The complex formed by tungsten at the hafnium position and aluminum at the zirconium position in HfZrO4 (space group #7) (polar orthorhombic phase, Hf and Zr in alternate (001) planes, charge -3, spin 1, about C1 symmetry, nucleus: O with 1 Hf at 2.03 Å, 1 Zr at 2.08 Å and 1 W at 2.10 Å, 2.1 Å from the atom with the most spin) was studied in HSE06 hybrid DFT (remark: the sign means little, as η is near 1), where its quadrupole coupling eQVzz/h of ¹⁷O equals -2.46 MHz and its field-gradient asymmetry η equals 1.

N-vacancy defect near the interface of an amorphous Al2O3 film on amorphous Si3N4 (site in the amorphous Si3N4 film, 4.1 Å off interface 2, CN = 2 (Si)) was studied in r2SCAN meta-GGA (remark: one site in one model; the same calculation in HSE06 missed its lab check), where its transition level above valence band of amorphous Si3N4 (+1/0) equals 2.05 eV and its transition level above valence band of amorphous Si3N4 (0/-1) equals 2.38 eV.

Within HISS, substitutional Cl on the O site in amorphous In-Zn-O (In:Zn = 1:5) (O site whose first shell was Zn at 1.94, 1.94, 2.03 and 2.14 Å, electron chemical potential at the CBM, atomic chemical potentials set by ½Cl2 and ½O2) (remark: a learned potential made the glass; not checked against measurements; one site in one model; includes a lasting rearrangement of the glass) is found to have a formation energy (charge +1) of 0.74 eV.

Within r2SCAN+rVV10 on rescaled r2SCAN geometries, migration of the argon interstitial in Ru2Al3 (space group #139) (remark: not checked against measurements; the small cell strains the interstitial, raising its energy; the small cell strains the saddle, raising its energy; a lower path may have been missed) is found to have a migration barrier for diffusion within the (001) plane (without zero-point energy) of 0.74 eV and a migration barrier for diffusion within the (001) plane (with zero-point energy from r2SCAN) of 0.74 eV.

Within rev-vdW-DF2//r2SCAN+rVV10, the etch step CH3Cl(g) → CH3 (on 1 Au) + Cl (on 3 Au) (CH3Cl breaking its C-Cl bond) on clean (111) surface of gold (1.16 nm² surface cell) (remark: not checked against measurements) is found to have an activation barrier (from the adsorbed state) of 1.55 eV, a transition-state energy (relative to the separated reactants) of 1.25 eV, a reverse barrier of 1.38 eV and an overall barrier (largest rise from any state to a later one) of 1.55 eV.

Within r2SCAN meta-GGA, Sb-site-doped AlSb (F-43m) with 5.4×10²⁰ C atoms per cm³ (3.12% of that sublattice) (neutral dopants in a periodic supercell, lattice constants fixed at the undoped r2SCAN+rVV10 values, without SOC) (remark: the same calculation in HSE06 missed its lab check) is found to have a computed change in the band gap (undoped host with as many holes in jellium) of 0.017 eV, an optical effective mass (undoped host with as many holes in jellium) of 0.419 m_e and a unscreened plasma energy (undoped host with as many holes in jellium) of 1.33 eV.

The reaction PHC(CH3)3* → PH* + H* + CH2C(CH3)2(g) (β-hydride elimination; the group's β H atom goes to a surface Sb atom that is three or more bonds from its site) at two bonded surface atoms (Ga-PHC(CH3)3 and Sb-H) on otherwise unpassivated GaSb(110) surface (1.58 nm² surface cell) was studied in r2SCAN+rVV10, where its length of the new H-Sb bond in the product equals 1.75 Å.

wurtzite AlN with Si on 6.25% of the cation sites and compensating vacancies on 2.08% of the cation sites ((0001) film at -2% biaxial strain, one quasi-random Al44Si3N48 cell, uniform polarization reversal through the layered hexagonal structure) was studied in r2SCAN+rVV10, where its mean travel of the anions relative to the cations equals 1.246 Å and its effective charge of an anion over its travel equals -2.93 e.

A surface O atom (bonded to 2 Hf, and to Si of the adsorbate; level with the adsorbate-free surface's top heavy atom) beside intact adsorbed SiH4 on bare monoclinic-phase HfO2 (001) substrate (adsorbed at an areal density of 0.95/nm²) was studied in r2SCAN on r2SCAN+rVV10 geometries (remark: the surface is metastable, as it has a lower form; at best metastable, as a reacted form is lower; a bond of the surface opens), where its Bader charge of O (ground state) equals -1.48 e and its Bader charge of O (with the core hole, counting its charge) equals -0.88 e.

Within rev-vdW-DF2, the activated complex for hydrogen diffusion into the (100) face of tungsten (H coverage 1.2 × 10¹⁴ cm⁻², lowest-energy adsorption site ↔ lowest-energy subsurface site no deeper than 2.15 Å) is found to have a vibrational frequency of H in the fixed host (lower of two modes across the path) of 1517 cm⁻¹ and a vibrational frequency of H in the fixed host (higher of two modes across the path) of 1767 cm⁻¹.

Within HSE06 hybrid DFT, the complex formed by a nitrogen self-interstitial and gallium at the aluminum position in wurtzite AlN (space group #186) (charge +2, spin 1/2, about C1 symmetry, nucleus: Al with 5 N at 1.85 to 2.27 Å, 1.94 Å from the atom with the most spin) is found to have a quadrupole coupling eQVzz/h of ²⁷Al of 17.8 MHz, a field-gradient asymmetry η of 0.21, a net spin on the atom (in its Voronoi cell) of 0.012 electrons, a net p spin on the atom (in its PAW sphere) of 0.003 electrons and a net d spin on the atom (in its PAW sphere) of 0.004 electrons.

Within HSE06 on r2SCAN geometries, an O atom (bonded to 4 Zn at 1.86 to 2.08 Å) in amorphous Ga-Zn oxide (Ga:Zn = 1:5) (defect-free, quenched sample 4) (remark: such values missed their lab check; a learned potential made the glass) is found to have a quadrupole coupling C_Q of ¹⁷O of 2.86 MHz.

the isolated neutral Ti–Bi diatomic system (collision: head-on, energy: CM frame, electronic state: lowest found) was studied in scalar-relativistic CCSD(T) (remark: not checked against measurements; lacks spin-orbit coupling, which matters here), where its distance of closest approach (at 1 eV) equals 2.086 Å, its distance of closest approach (at 30 eV) equals 1.485 Å and its distance of closest approach (at 100 eV) equals 1.180 Å.

The reaction O-H* + GaI3 → O-GaI2* + HI (first ligand exchange) on hydroxylated β-Ga2O3(010) with a terminal-OH coverage of 5.8 per nm² and a bridging-OH coverage of 5.8 per nm² (1.37 nm² surface cell) was studied in ωB97M-V//r2SCAN+rVV10 (remark: r2SCAN+rVV10 missed its lab check on barriers; a lower path may exist), where its activation barrier (from the adsorbed state) equals 1.59 eV, its transition-state energy (relative to the separated reactants) equals -0.19 eV, its reverse barrier (from the adsorbed products) equals 0.89 eV and its overall barrier (largest rise from any state to a later one, desorption included) equals 1.59 eV.

Within r2SCAN on r2SCAN+rVV10 geometries, the reaction Si-H + HBr → Si-Br + H2 of one molecule with one Si-H bond in amorphous hydrogenated silicon-rich nitride (SiN:H) with 13 atomic percent hydrogen (simulation cell Si52N56H16) (attacked Si[1H, 2N, 1Si] on a typical 1.48 Å bond, leaving H[1Si]) (remark: barely checked against measurements; the glass is a bond-switching model; probably about 0.2 eV too low, to judge by coupled cluster on molecules; the highest of 3 saddles; a higher saddle may lie on the way) is found to have a transition-state energy (relative to the free gas and the empty glass) of 2.17 eV.

the reaction Rh(MeCp)(chd)* → Rh(chd)* + (MeCp)* on Rh(211) precovered with 11.2 H per nm² (1.78 nm² cell, chd: 1,3-cyclohexadiene) was studied in RPBE//rev-vdW-DF2 (remark: an adsorbate's ring lies on the surface, and has nearly left its metal; the reactant is unbound in this method, so this means little; the top lies below the separated reactants or products), where its activation barrier from the adsorbed reactant equals -0.15 eV.

the step Si2H6* + Cl* → SiH3SiH2* + HCl* on Si-terminated NiSi2(111) at a pre-existing Cl coverage of 8.7 per nm² (surface cell area 1.15 nm²) was studied in r2SCAN+rVV10//rev-vdW-DF2 (remark: not checked against measurements; the surface itself rearranges; the layer rearranges into a higher form than its reference, and a lower one may exist), where its reaction energy (each species adsorbed separately) equals 0.60 eV.

Within rev-vdW-DF2 with HSE06 band edges, interstitial Pd in rhombohedral LaAlO3 (space group R-3c) (with the pure elements as reservoirs) (remark: a lower state may be missing; not checked against measurements) is found to have a formation energy with Fermi level in mid gap of 6.85 eV and a most stable charge with Fermi level in mid gap of 2 e.

The etch step (*Ge)3GeCl + H2O(g) → (*Ge)2GeCl(OH) + *GeH (H2O breaking the Ge-Ge back bond) on Ge(111), with one H on each top Ge atom (1.25 nm² cell) was studied in r2SCAN+rVV10 (remark: not checked against measurements), where its adsorption energy before reaction (negative if bound) equals -0.22 eV and its reaction energy (from the separated reactants to the product) equals 0.76 eV.

The complex formed by magnesium at the silicon position and beryllium at the silicon position in 4H-SiC (4H polytype, charge 0, spin 1, on the hexagonal site of Si and the hexagonal site of Si, about C1 symmetry, nucleus: C with 1 Be at 1.79 Å, 2 Si at 1.85 to 1.86 Å and 1 Mg at 2.14 Å, 3.58 Å from the atom with the most spin) was studied in r2SCAN on HSE06 geometries (remark: may be spin-contaminated), where its net spin on the atom (in its Voronoi cell) equals 0.295 electrons.

solid Sn(C16H36N3O)2 (C16H36N3O has SMILES CC(C)(C)NCC([O-])(CNC(C)(C)C)CNC(C)(C)C) (molecular solid, space group: P21/c, formula units per primitive cell: 4) was studied in rev-vdW-DF2 (remark: this method missed its lab check on differences between like compounds; this functional's sublimation energies depend on the pseudopotentials), where its static sublimation energy (no vibrations) equals 170.0 kJ/mol, its sublimation enthalpy at 298 K (estimated as the static energy minus 2RT) equals 165.1 kJ/mol, its energy to separate the crystal into unrelaxed molecules equals 174.4 kJ/mol and its energy change of a free molecule on relaxing from its shape in the crystal equals -4.4 kJ/mol.

A C atom (in C4H10AlO; bonded to 3 H and C; one of 2 alike) of the adsorbed product of the step O-AlEt2* + H2O2 → O-AlEt(OEt)* + H2O (earlier: AlEt3 monomer binds at O-H and loses Et as C2H6) on hydroxyl-terminated α-Al2O3(0001) at a bridging OH coverage of 15.3 nm⁻² (adsorbed at an areal density of 0.73/nm²) was studied in r2SCAN+rVV10 (remark: the product may have lower forms), where its bond length C-H equals 1.09 Å, its bond length C-C equals 1.54 Å and its height above the adsorbate-free surface's top heavy atom equals 3.1 Å.

The etch step *RuBr + *Br → RuBr2(g) (the Ru is an adatom, and takes Br from the terrace) on Ru(10-10) with 1.1 Br per nm² on its terrace (0.92 nm² cell) was studied in RPBE//r2SCAN+rVV10 (remark: not checked against measurements; a structure isn't fully relaxed; its electronic state is in doubt; r2SCAN+rVV10's magnetism here may be an artefact; the open-shell product is less sure), where its desorption energy of the gaseous product equals 4.92 eV.

Al0.75Sc0.25N:Zn,Zr (4.17 and 4.17 cat%, respectively), layered hexagonal structure with the layers fixed flat (relaxed lattice parameters and positions (zero stress), one Al32Sc12Zr2Zn2N48 SQS, no configurational averaging) was studied in DFT-LDA (remark: not checked against measurements), where its energy relative to the wurtzite phase equals 54.0 meV per formula unit.

Within RPBE on r2SCAN+rVV10 geometries, a shorted capacitor of wurtzite Al0.67Sc0.33N (0001) between Pt(111) electrodes (8 cation planes thick, ordered alloy with zigzag chains of the rarer cation, fcc Pt strained to fit the film, abrupt single-domain model, with Al in place of the metal of the electrode's first plane at its top interface) (remark: not checked against measurements; an electrode reconstructed; such voltages were far off in lab checks, mostly with the wrong sign) is found to have a built-in voltage (top electron barrier minus bottom, at zero displacement field) of -0.20 V.

Within HSE06 hybrid DFT, O-vacancy defect near the interface of an amorphous HfO2 film on amorphous Al2O3 (site in the amorphous Al2O3 film, 4.1 Å off interface 1, CN = 3 (Al)) (remark: one site in one model) is found to have a net spin moment (charge state 0) of 0.00 μB and a shortest distance across the vacancy, Al-Al (charge state 0) of 2.72 Å.

Within r2SCAN+rVV10, a gain peak (mostly the antisymmetric C-H stretch of CH3 bonded to N; the higher in wavenumber of 2 such) in the infrared difference spectrum (after less before, reacting groups only, field normal to the surface, 20 cm-1 line width) of the step Hf-O-H* + Zr(NMe2)4 → Hf-O-Zr(NMe2)3* + HNMe2 (earlier: HfCl4 binds at O-H and loses Cl as HCl, then H2O replaces the grafted group's Cl with OH, releasing HCl (three times)) on alpha-cristobalite SiO2 (101) surface carrying 4.9 × 10¹⁴ single silanols/cm² (cell area 1.6 nm²) (remark: such values missed their lab check in r2SCAN+rVV10; the product may have lower forms) is found to have a harmonic wavenumber of 3057 cm-1.

Within r2SCAN on HSE06 geometries, Sn on Ge's site next to a vacancy of Si in zinc-blende SiGe (space group F-43m) (an ordered alloy, charge -1, spin 1/2, about Cs symmetry, nucleus: Ge with 3 Si at 2.39 to 2.45 Å and 1 Sn at 3.02 Å, with the most spin, mean of 2 alike) (remark: sensitive to the k-mesh; the isotropic part lacks core polarization) is found to have an isotropic ⁷³Ge hyperfine coupling a of -78.9 MHz and an axial ⁷³Ge hyperfine coupling b (A∥ = a + 2b) of -8.62 MHz.

The V_Mo–P complex in MoSi2 (space group #139) was studied in PBEsol on rescaled r2SCAN geometries (remark: not checked against measurements), where its log10 of the vacancies per host atom needed to trap half of the P (100 °C) equals -55.1, its log10 of the vacancies per host atom needed to trap half of the P (400 °C) equals -31.0 and its log10 of the vacancies per host atom needed to trap half of the P (800 °C) equals -19.8.

the loss of H⁺ and 2 H2O from [Hg(C2HO4)(H2O)5]⁺ in water to give [Hg(C2O4)(H2O)3] (ligand, in any protonation state: oxalate) was studied in r2SCAN-D4/SMD//B3LYP-D4 with 12 explicit outer waters (remark: the same calculation in ωB97M-V/SMD missed its lab check; the method's mean absolute error on like measurements is 2.6 log units), where its pKa at 25 °C equals -1.4.

SiFI3 on the Si-terminated ZrSi2(021) surface (axes c < a < b) was studied in optB88-vdW//rev-vdW-DF2 (remark: the same calculation in rev-vdW-DF2 missed its lab check on binding energies; some starts fell apart, so it may be short-lived), where its harmonic free energy of adsorption at 10 Pa (200 °C) equals 0.40 eV, its harmonic free energy of adsorption at 10 Pa (300 °C) equals 0.66 eV and its harmonic free energy of adsorption at 10 Pa (400 °C) equals 0.91 eV.

Within rev-vdW-DF2, the band of the umbrella of CH3 bonded to N (the lower in wavenumber of 2 such; one mode per cell) at the reacting site after the step SiMe3(NMe2) → SiMe3* + NMe2* on pristine GaN(10-10) (cell area 1.0 nm²) (remark: the product may have lower forms) is found to have a harmonic wavenumber of 1368 cm-1.